Simulation summary

When Ru2PtNiAl4 (P4/mmm) is calculated with LDA, the DOS within ~0.4 eV of EF is 0.332 states/eV per atom.

When a neutral vacant tantalum site (site 2 of 2) in TiAlTa2C4 (P2/m) (calculated in a cell of 32 atoms) is calculated with HSE12s, the DOS within ~0.4 eV of EF is 0.167 states/eV per atom.